- Rb2MgPaS4 [P2/m]: r2SCAN+rVV10 mean Bader basin volume (Rb) 26.9 Å³, mean Bader basin volume (Mg) 6.3 Å³, mean Bader basin volume (Pa) 20.3 Å³, mean Bader basin volume (S) 32.6 Å³
- VCrFeGa [F-43m]: r2SCAN mean Bader basin volume (V) 11.4 Å³, mean Bader basin volume (Cr) 12.5 Å³, mean Bader basin volume (Fe) 13.6 Å³, mean Bader basin volume (Ga) 14.9 Å³
- PuCuCaS3 [Cmcm, no. 63]: r2SCAN mean Bader basin volume (Ca) 14.1 Å³, mean Bader basin volume (Cu) 13.1 Å³, mean Bader basin volume (Pu) 19.8 Å³, mean Bader basin volume (S) 27.3 Å³
- Cr2FeS4 [C2/m, no. 12]: r2SCAN mean Bader basin volume (Fe) 10.5 Å³, mean Bader basin volume (Cr) 9.5 Å³, mean Bader basin volume (S) 22.1 Å³
- BaLa2Ru [R3m]: r2SCAN mean Bader basin volume (Ba) 52.9 Å³, mean Bader basin volume (La) 34.4 Å³, mean Bader basin volume (Ru) 34.9 Å³
- IrCs2BrCl5 [I4mm, no. 107]: r2SCAN+rVV10 mean Bader basin volume (Cs) 34.8 Å³, mean Bader basin volume (Ir) 14.3 Å³, mean Bader basin volume (Br) 33.0 Å³, mean Bader basin volume (Cl) 29.3 Å³
- Au6Pd12Ni [R-3, no. 148]: r2SCAN mean Bader basin volume (Ni) 11.5 Å³, mean Bader basin volume (Pd) 15.2 Å³, mean Bader basin volume (Au) 17.1 Å³
- Pt2Co [I4_1/amd, no. 141]: r2SCAN mean Bader basin volume (Co) 10.0 Å³, mean Bader basin volume (Pt) 16.3 Å³
- Cs3LiNp3S8 [R-3m]: r2SCAN+rVV10 mean Bader basin volume (Cs) 36.9 Å³, mean Bader basin volume (Li) 4.2 Å³, mean Bader basin volume (Np) 19.3 Å³, mean Bader basin volume (S) 33.1 Å³
- Au8Co [I4/mmm, no. 139]: r2SCAN mean Bader basin volume (Co) 11.4 Å³, mean Bader basin volume (Au) 17.7 Å³
- U3Ag2S8 [C2/m, no. 12]: r2SCAN+rVV10 mean Bader basin volume (Ag) 20.2 Å³, mean Bader basin volume (U) 18.8 Å³, mean Bader basin volume (S) 27.7 Å³
- PuLiNS [R-3m, no. 166]: r2SCAN mean Bader basin volume (Li) 3.4 Å³, mean Bader basin volume (Pu) 17.6 Å³, mean Bader basin volume (N) 13.3 Å³, mean Bader basin volume (S) 30.5 Å³
- Pt9RhCo2 [P4/mmm, no. 123]: r2SCAN mean Bader basin volume (Co) 9.7 Å³, mean Bader basin volume (Rh) 13.4 Å³, mean Bader basin volume (Pt) 15.9 Å³
- Al2Ca2Sr [C2/m, no. 12]: r2SCAN mean Bader basin volume (Sr) 25.7 Å³, mean Bader basin volume (Ca) 25.5 Å³, mean Bader basin volume (Al) 47.6 Å³
- Rb3Ce3CdS8 [R-3m]: r2SCAN+rVV10 mean Bader basin volume (Rb) 28.5 Å³, mean Bader basin volume (Ce) 19.0 Å³, mean Bader basin volume (Cd) 17.8 Å³, mean Bader basin volume (S) 33.4 Å³
- PuNp6N12 [R-3, no. 148]: r2SCAN mean Bader basin volume (Np) 15.8 Å³, mean Bader basin volume (Pu) 15.4 Å³, mean Bader basin volume (N) 12.6 Å³